## CH3NC(CH3)NCH2 on a NiSi(010) surface terminated by both Ni and Si atoms (indexed with b < a < c)
rev-vdW-DF2 results
remark: this method missed its lab check
adsorption energy E_ads (negative = bound): -3.85 eV
formation energy taking CH4(g), NH3(g) and H2(g) as reference states: 2.29 eV

## CH3C(CH)O adsorbate on the Al/Ru-terminated RuAl(110) facet
optB88-vdW//rev-vdW-DF2 results
remark: the same calculation in rev-vdW-DF2 missed its lab check
formation energy taking CH4(g), H2O(g) and H2(g) as reference states: 1.95 eV

## β-Si3N4(0001) covered with NH2 (6.0 nm⁻²) and NH (6.0 nm⁻²), band of the rock of NH2 bonded to Si (the 2nd highest in wavenumber of 3 such; one mode per cell) at the reacting site before the step N-H* + N-Hf(NH2)3* → (N)2Hf(NH2)2* + NH3 (earlier: HfCl4 binds at N-H and loses Cl as HCl, then NH3 replaces the grafted group's Cl with NH2, releasing HCl (three times)), cell area 1.5 nm²
r2SCAN+rVV10 results
participation of the named motion in the band: 66 %

## ruthenium monosilicide (RuSi) [Pm-3m, No. 221], Fe interstitial migration
optB86b-vdW on r2SCAN geometries results
remark: not checked against measurements
migration barrier in all three dimensions: 0.23 eV
highest saddle-point energy along the Fe diffusion path relative to bulk Fe: 5.62 eV

## hexagonal lanthanum oxide, substitutional Sr on the La site paired with substitutional Si on the La site, charge 0, C1 but nearly Cs symmetry, local vibrational mode: the 3rd highest of 4, mainly a stretch of O-Si
r²SCAN results
fractional contribution to the kinetic energy of the mode from one oxygen atom located 1.67 Å from the defect silicon: 0.64
mode kinetic energy fraction on the defect Si: 0.21
KE(O)/KE(mode) for O at 1.65 Å from defect Si (higher ratio of 2 such atoms): 0.06
mode kinetic energy fraction on O at 1.65 Å from the defect Si atom (lower value of 2 such neighbors): 0.05
fractional contribution to the kinetic energy of the mode from one oxygen atom located 1.66 Å from the defect silicon: 0.04
angle between the c axis and the displacement of the defect Si atom: 6 deg

## alpha-Al2O3 [R-3c], C on O's site next to Zn on Al's site, charge 0, spin 1/2, about C1 symmetry, nucleus: Al with 5 O at 1.80 to 2.03 Å and 1 C at 2.00 Å, 2.0 Å from the atom with the most spin
HSE06 results
remark: this charge is never the stable one; the isotropic part lacks core polarization
²⁷Al Fermi contact coupling A_iso: 18.3 MHz
axial part b of the aluminum-27 hyperfine interaction (A∥ = A_iso + 2b): 5.65 MHz

## InP [P63mc], wurtzite structure, in tension along [2-1-10], other stresses relaxed
PBEsol results
remark: not checked against measurements
engineering strain at the peak of the tensile stress–strain curve: 22.5 %

## amorphous indium gallium oxide with an atomic In:Ga ratio of 1:5, O atom (neighbours Ga at 1.88 Å (which has 4 O), Ga at 1.88 Å (4 O), Ga at 1.94 Å (4 O); 2.22 Å from the defect) at an O vacancy (charge +2; the missing O was bonded to 2 In and 2 Ga; nearest metals Ga at 1.7 Å, Ga at 2.2 Å, In at 2.5 Å, In at 2.9 Å and Ga at 3.1 Å)
HSE06 on r2SCAN geometries results
remark: such values missed their lab check; a learned potential made the glass; includes a lasting rearrangement of the glass
NQCC C_Q for ¹⁷O: 5.80 MHz
electric field gradient asymmetry parameter: 0.50

## amorphous Ga-Zn oxide (Ga:Zn = 1:1), Ga atom (neighbours O at 1.81, 1.83, 1.85 and 1.87 Å; nearest metal Zn at 3.17 Å; 2.56 Å from the defect) at interstitial H (charge +1; as a hydroxyl; nearest metals Ga at 2.4 Å, Zn at 2.5 Å, Ga at 2.6 Å, Zn at 3.1 Å and Zn at 3.1 Å)
r²SCAN results
remark: not checked against measurements; a learned potential made the glass; includes a lasting rearrangement of the glass; without the cell's charged background, about 0.2 eV higher per unit of positive charge; with the core hole its sign may differ
initial-state ΔBE(Ga 1s) vs. the Ga mean in the defect-free film: 0.10 eV
Ga 1s binding energy shift without final-state effects, relative to the same atom in the absence of the defect: 0.30 eV

## wurtzite Al0.75Sc0.25N in which Be replaces 2.08% of the cations and O replaces 2.08% of the anions, σ = 0, Al35Sc12BeN47O SQS (one configuration), lowest path found for P reversal of 48 f.u., no constraint on the path
r2SCAN+rVV10 results
V‡ per cation site: 22.64 Å³
c/a (TS): 1.537
calculated energy band gap (at the transition state): 3.24 eV

## CO2(ads) on clean Ti(0001), 0.84 intact molecules per nm²
rev-vdW-DF2 results
remark: the program warned about an electronic state
closest bonding distance of adsorbate C to surface Ti: 2.10 Å

## 4H-silicon carbide, substitutional S on the C site paired with substitutional Be on the Si site, 4H polytype, charge +1, spin 1/2, on the hexagonal site of Si and the quasi-cubic site of C, about C1 symmetry, nucleus: Si with 4 C at 1.87 to 1.89 Å, 1.87 Å from the atom with the most spin, the lower in isotropic coupling's size of 2 such
r2SCAN on HSE06 geometries results
remark: the isotropic part lacks core polarization
isotropic hyperfine interaction with the ²⁹Si nucleus: 21.1 MHz
anisotropic ²⁹Si hyperfine constant b (A∥ = a + 2b): 0.53 MHz

## elementary step Si3H8* → SiH3SiH2SiH2* + H* on the Si termination of Mo3Si(110) at 17.0 nm⁻² O precoverage, surface cell area 1.35 nm²
harmonic transition-state theory on r2SCAN+rVV10//rev-vdW-DF2 results
remark: the same calculation in rev-vdW-DF2 missed its lab check on clean surfaces' barriers; the surface itself rearranges; the layer rearranges into a lower form than its reference; an adsorbed state may be short-lived; it may split as it lands; the layer has a lower arrangement that the search missed; counts from the reactant's rearranged layer; the top may be too high, as its layer is in a higher form than the reactant's; the search may have missed a lower arrangement of the layer; may include a further rebuilding of the surface; a lower path, on which other bonds change too, may exist
decadic logarithm of the forward rate coefficient in s⁻¹ at 200 °C: 0.4
decadic logarithm of the forward rate coefficient in s⁻¹ at 300 °C: 2.5
decadic logarithm of the forward rate coefficient in s⁻¹ at 400 °C: 4.0

## gaseous PCl2(NiPr2), name: dichloro(diisopropylamino)phosphine
PBE0-D3(BJ)//ωB97X-D3(BJ) results
remark: not checked against measurements
vertical ionization potential: 8.64 eV
adiabatic electron affinity (EA_a): 0.86 eV
vertical photodetachment energy of the anion: 3.20 eV

## alpha-gallium oxide [R-3c, No. 167], substitutional Ni on the Ga site, 1 × 10^20 defects per cm^3, each with charge -1 and 2 unpaired electrons, no scattering by free carriers, mean over crystal directions
HSE06 (partly with r2SCAN force constants) + T-matrix and Boltzmann transport results
remark: the same calculation in r2SCAN missed its lab check on dopants that give free carriers; the defect's scattering is probably a little low; leaves out scattering by the defect's spin or reorientation
relative reduction in κph (300 K): 1.5 %
additional thermal resistivity at 300 K: 1.1 m K/kW

## OH-terminated α-cristobalite SiO2(101) bearing 4.9 single Si–OH groups per square nanometer, N atom (in a molecule with no bond to the surface; bonded to 2 C and Si; accepting an H bond from O) of intact adsorbed SiH3(NEt2), surface coverage 0.61 nm⁻²
r2SCAN+rVV10 results
bonded N–C distance: 1.48 Å
bonded N–Si distance: 1.75 Å
r(H···A) as hydrogen-bond acceptor from O–H: 1.67 Å
vertical offset Δz from the highest non-H atom of the pre-adsorption surface: 1.7 Å

## gas-phase dissociative ionization e⁻ + Pt(CO)2(NCMe) → Pt(CO)2 + MeCN⁺ + 2 e⁻, NCMe: acetonitrile
r2SCAN-D4//ωB97X-D3(BJ) results
remark: not checked against measurements
Eth (thermochemical, 0 K): 12.32 eV

## a-In–Ga–Zn–O with cation ratio In:Ga:Zn = 4:1:1, In atom (neighbours O at 2.03, 2.09, 2.10, 2.20 and 2.27 Å; nearest metal Zn at 3.08 Å; 2.49 Å from the defect) at interstitial H (charge +1; as a hydroxyl; nearest metals In at 2.5 Å, In at 2.5 Å, In at 2.8 Å, In at 3.0 Å and In at 3.3 Å)
r2SCAN ΔSCF results
remark: not checked against measurements; a learned potential made the glass; without the cell's charged background, about 0.2 eV higher per unit of positive charge
In 3d core-level binding energy shift relative to the In average in the defect-free film: 0.31 eV

## diamond cubic silicon [Fd-3m, No. 227], substitutional S paired with substitutional Ge, charge +1, spin 1/2, about C3v symmetry, nucleus: S with 3 Si at 2.34 Å, part of the defect, 2.87 Å from the atom with the most spin
DD-PBE0 on HSE06 geometries results
remark: the isotropic part lacks core polarization
A_iso(³³S): 198 MHz
anisotropic ³³S hyperfine parameter b (A∥ = a + 2b): 0.30 MHz

## otherwise bare amorphous InGaZnO4 slab carrying 6.0 adsorbed HCl per nm², removal of one surface atom as ZnCl2(g), 1.16 nm² surface cell
RPBE//r2SCAN+rVV10 results
remark: not checked against measurements; a rebuilt layer, which a real surface needn't reach; an upper bound; one patch of a glass that a learned potential made
E_removal (easiest site found, any ligands from the surface): 0.62 eV

## amorphous indium gallium oxide with an atomic In:Ga ratio of 1:1, Ga atom (bonded to 5 O; 3.80 Å from the defect) at an O vacancy (charge +2; the missing O was bonded to 1 In and 2 Ga; nearest metals Ga at 1.8 Å, Ga at 2.3 Å, In at 2.5 Å, In at 3.1 Å and In at 3.4 Å)
r²SCAN results
remark: not checked against measurements; a learned potential made the glass; without the cell's charged background, about 0.2 eV higher per unit of positive charge; with the core hole its sign may differ
initial-state ΔBE(Ga 1s) vs. the Ga mean in the defect-free film: -0.04 eV
Ga 1s binding energy shift without final-state effects, relative to the same atom in the absence of the defect: 0.13 eV

## aqueous oxidation of the Si-H bond of Si-H at a corner of a ten-atom cage cut from silicon and capped with H, as on a (111) face (a cluster model of silicon) by H2O2 with NH3, 3 additional explicit water molecules, 1 M preassociated etchant, stepwise oxidation
r2SCAN-D4/SMD//B3LYP-D4 results
remark: this method missed its lab check; the change with temperature is unreliable
lg(k/s⁻¹) per bond from Eyring theory at 80 °C and c(preassociated etchant) = 1 mol/L: 1.5

## θ-CuAl2 (211) twin boundary with Ag replacing Al, solute coverage 2.71 atoms/nm²
PBEsol + Landauer transport results
remark: the same calculation in r2SCAN missed its lab check on pure metals' clean boundaries; may include another fault beside the boundary; may not be converged
solute-induced increase in specific grain boundary resistance: 0.283 fΩ m²
resistance-area product: 1.15 fΩ m²
mean electron reflection probability: 53.2 %
Landauer conductance per unit cross-sectional area: 0.4625 ×10¹⁵ S/m²

## Al4Sb3As [P-43m, No. 215], substitutional Ge on the As site, chemically ordered alloy
r2SCAN+rVV10 results
net atomic charge of Ge from Bader analysis, defect charge state -1: -2.22 e

## the reaction cyclo[CH(SiI)CHCHCHCH]* → (Cp)* + SiI* on Mo/Si-terminated tetragonal MoSi2(110)
harmonic transition-state theory on RPBE//rev-vdW-DF2 results
remark: the saddle has no imaginary mode on a rigid slab; the barrier may be too low, as DFT didn't follow the whole path; a much lower path may exist
decadic logarithm of the forward rate coefficient in s⁻¹ at 200 °C: 6.0
decadic logarithm of the forward rate coefficient in s⁻¹ at 300 °C: 7.5
decadic logarithm of the forward rate coefficient in s⁻¹ at 400 °C: 8.5
log10 kb (s⁻¹ per site, unit coverages) at 300 °C: 8.4

## intermediate of the gas-phase oxidative addition Ru(acac)2(CO) + HI → RuH(acac)2I(CO), singlet, with both the old and the new bonds; acac: acetylacetonate
ωB97M-V//ωB97X-D3(BJ) results
remark: not checked against measurements
ΔH(298 K) relative to separated reactants: -38.8 kJ/mol

## Ta solute occupying a host-atom site in the Σ5 (210)/[001] symmetric tilt GB of fcc Cu, boundary area 0.14 nm² per tantalum atom, laterally clamped tension normal to the boundary at 0 K, bicrystal with 30 sites, least width 3.6 Å, boundary spacing 12 Å, clean bicrystal length as gauge length, tension counted positive
r²SCAN results
tensile stress at 0% strain: -6.4 GPa
tensile stress at 3% strain: 0.7 GPa
tensile stress at 6% strain: 6.6 GPa
tensile stress at 9% strain: 11.4 GPa
tensile stress at 12% strain: 15.2 GPa
tensile stress at 15% strain: 18.0 GPa

## ZrSi2 [Cmcm], Ar migration by the interstitial mechanism, at rest Ar takes a site of Si and pushes that atom out, in the fastest direction, along [100], under 1 bar of Ar, as if the solution stayed dilute and no compound formed
RPBE + harmonic transition-state theory on rescaled r2SCAN geometries and vibrations results
remark: not checked against measurements; the small cell strains the saddle, raising its energy; one saddle of the network is mostly a move of host atoms, with an assumed prefactor; reaching this path from the most stable site may cost more
log10 permeability in atoms/(m·s) at 100 °C: -108.2
log10 permeability in atoms/(m·s) at 400 °C: -53.3
log10 permeability in atoms/(m·s) at 800 °C: -27.8

## interstitial F near the interface of Si4O5N2 on Si(001), 0.6 Å into the amorphous Si4O5N2 from interface 2, bonded to 1 Si at charge +1, bonded to 1 Si at charge -1, Fermi level at the VBM of Si, against F2 molecules
r²SCAN results
remark: one site in one model; includes a wider rearrangement of the stack; its rebonding leaves an atom further out short of a bond; not checked against measurements
formation energy of the 0 charge state: -3.65 eV

## bare Ni(111), ordered monolayer of the carboxylic acid C12H24O3 (R-COOH → RCOO* + ½ H2, R = 11-hydroxyundecyl), 4.81 molecules per nm², 1 per cell
rev-vdW-DF2 results
remark: this kind of calculation missed its lab check
monolayer height, measured from the uncoated surface's highest atom to the molecules' highest atom with H omitted: 14.9 Å

## a regular Zr-O bond near the interface of orthorhombic Hf0.5Zr0.5O2(100) on amorphous SiO2, 0.6 Å into the orthorhombic Hf0.5Zr0.5O2 from interface 1, total charge 0, reaction: Zr-O + H2 → Zr-H + H-O
HISS results
remark: one path at one site in one model; not checked against measurements
energy barrier from the initial state to the transition state: 1.57 eV
barrier height for the reverse reaction: 0.94 eV
energy of the final state relative to the initial state: 0.64 eV

## Zn on W's site in amorphous W36Si14N50, mean over sites
PBEsol on r2SCAN geometries results
remark: not checked against measurements; a learned potential made the glass; the glass settled further at some sites; only 2 sites gave a value; sites were chosen for an easy hop of the host's atom
ΔE‡ for the hop into a neighboring W vacancy: 0.54 eV